First-principles data

1. Ba2MgSbO6 in Fm-3m, no. 225: r²SCAN N_5d(E_F) of Ba in states/(eV·Ba atom) 0.043, N_5s(E_F) of Sb in states/(eV·Sb atom) 0.00, N_5p(E_F) of Sb in states/(eV·Sb atom) 0.012, N_2p(E_F) of O in states/(eV·O atom) 0.83
2. VGa in P4/mmm, no. 123: r²SCAN N_3d(E_F) of V in states/(eV·V atom) 0.80, N_4s(E_F) of Ga in states/(eV·Ga atom) 0.015, N_4p(E_F) of Ga in states/(eV·Ga atom) 0.15